crystal & space group & system & functional & remark & result & expt. \\
\hline
Co & Fm-3m & (112) surface, unreconstructed, vicinal to (111) & LDA on rescaled PBEsol geometries & not checked against measurements & work function 4.95 eV & Co (fcc, Fm-3m): work function = 5 eV \\
platinum (Pt) & Fm3̄m & (354) facet, vicinal to (111), no surface reconstruction & RPBE on rescaled PBEsol geometries & not checked against measurements & work function 5.37 eV & Pt (Fm-3m): work function = 5.32 eV (Richardson plot, thermionic emission) \\
copper (Cu) & Fm3̄m & cleavage fracture on a (100) plane decorated with Cd_Cu substitutional defects, Cd coverage 3.92 atoms nm⁻² or 1 per 4 primitive 1×1 cells, no net cell charge, cleavage through a 1.79 Å interlayer gap, Cd on the relaxed free surface after separation & DFT-r2SCAN & - & work function (of the face with Cd) 4.37 eV & - \\
cobalt disilicide (CoSi₂) & Fm3̄m & decohesion at a (111) layer of interstitial oxygen atoms, CaF2-type structure, O areal density 2.05 nm⁻² or 1 per 4 in-plane primitive cells, neutral supercell, cut between layers spaced 1.53 Å, Si outermost on both faces, O residing on the relaxed cleaved surface & DFT-r2SCAN & - & work function (of the face with O) 5.60 eV & - \\
wolfram (W) & Im3̄m & (411) facet, vicinal to (211), no surface reconstruction & RPBE on rescaled PBEsol geometries & not checked against measurements & work function 3.89 eV & work function = 4.4 eV (bcc, single crystal, (411) face) \\
(011̄2)-oriented Ni₂Al₃ surface & P3̄m1 & D513 structure, 15.9 Å slab, relaxed in the 1×1 cell, cut between atomic planes 1.83 Å apart, with Ni and Al outermost on both sides & DFT-r2SCAN & the indices depend on the axes' setting, which may be turned 180° about c from the usual one & work function 4.78 eV & - \\
AlN & P63mc & (0001) surface, wurtzite structure, 19.9 Å slab, with a stepped cut in a cell of 6.21 × 6.21 Å at 60° & DFT-r2SCAN & may depend on the slab's thickness & work function (the lower of its 2 distinct values) 2.90 eV; work function (the higher of its 2 distinct values) 5.43 eV & - \\
titanium digermanide (TiGe₂) & Fddd & (001) facet, C54 structure, axes b < a < c, 17.5 Å slab, cut between atomic planes 2.19 Å apart, with Ti and Ge outermost on both sides, reconstructed in a cell of 5.04 × 8.63 Å & DFT-r2SCAN & the slab may have begun to change phase, so it may depend on the thickness & work function 4.48 eV & - \\